First-principles data

| formula | space group | system | method | remark | result | measured |
|---|---|---|---|---|---|---|
| Nb2 O1 Te2 | P2/m | - | r2SCAN+rVV10 | - | mean atomic volume 22.7 Å^3/atom | - |
| O1 Sc3 Zr1 | Cm | - | DFT-r2SCAN | - | formation energy from the elements -1.26 eV per atom | - |
| tau-manganese aluminum | - | - | DFT-r2SCAN | - | calculated density 4.90 g/cm^3; crystal binding energy relative to isolated atoms 3.73 eV per atom; DOS at E_F 0.362 per eV per atom | MnAl (τ (L1_0), P4/mmm): density = 5.2 g/cm³ |
| Be3 Bi2 P4 | P2 | - | r2SCAN+rVV10 | - | mean atomic volume 20.4 Å^3/atom | - |
| SrPtSe2 | P21/m | - | DFT-r2SCAN | - | calculated density 6.83 g/cm^3; energy relative to competing phases 147 meV per atom; crystal binding energy relative to isolated atoms 4.37 eV per atom | - |
| Ba3 Fe2 Ge2 O5 Sc2 | I4/mmm | - | DFT-r2SCAN | - | magnetic moment 0.00 μ_B/atom | - |
| hexagonal barium cobaltate | - | double counting: following, kelvin: 600 | PBEsol+DMFT at 600 K, paramagnetic | - | E_g (DMFT, paramagnetic) 0.0 eV; DFT+DMFT mass enhancement factor 2.90; DMFT electronic specific heat coefficient per formula unit 46.1 mJ/(mol K²); max. long-lived local moment m_z (DMFT, PM phase) 0.90 μ_B; largest DMFT instantaneous local moment m_inst along the spin quantisation axis 1.57 μ_B | - |
| Ti2AsF | Pc | - | r2SCAN+rVV10 | the magnetic order is undecided | largest atom-resolved magnetic moment 0.68 μ_B; J_s 0.06 T; Fermi-level spin polarization magnitude 16 %; min(E_non-FM) − E_FM 0.0 meV per magnetic atom | - |
| Nd3Co11B4 | P6/mmm | - | DFT-r2SCAN | 4f moments left out | largest atom-resolved magnetic moment 1.97 μ_B; J_s 0.52 T; Fermi-level spin polarization magnitude 62 %; min(E_non-FM) − E_FM 5 meV per magnetic atom | ordered moment = 1.7 μB (for Nd, 2 K, 2e site, neutron diffraction), saturation moment per atom = 0.744 μB |
| C1 In1 Mg2 | Cmmm | - | DFT-r2SCAN | - | calculated density 4.01 g/cm^3; energy relative to competing phases 221 meV per atom; crystal binding energy relative to isolated atoms 3.24 eV per atom; DOS at E_F 0.21 per eV per atom | - |
| BeBr2 (beryllium dibromide) | Pbcm | - | rev-vdW-DF2 | - | magnetic moment 0.00 μ_B/atom | - |
| TlBiO4 | I41md | - | DFT-r2SCAN | - | formation energy from the elements -0.81 eV per atom | - |
| Be6 N1 P3 | Ia-3 | - | diffusion Monte Carlo on cohesion (with LDA's fixed nodes, against r2SCAN) | - | diffusion Monte Carlo correction to the cohesive energy -0.31 eV per atom | - |
| Ir1 Mo3 Te5 | P-1 | - | r2SCAN+rVV10 | - | calculated density 7.50 g/cm^3; energy relative to competing phases 46 meV per atom | - |
| Be1 Cd1 O2 | Pca2_1 | - | DFT-r2SCAN | - | formation energy from the elements -2.08 eV per atom | - |
| Mg2 O7 Sb2 | P-1 | - | DFT-r2SCAN | - | calculated density 5.41 g/cm^3; energy relative to competing phases 52 meV per atom; crystal binding energy relative to isolated atoms 4.67 eV per atom | - |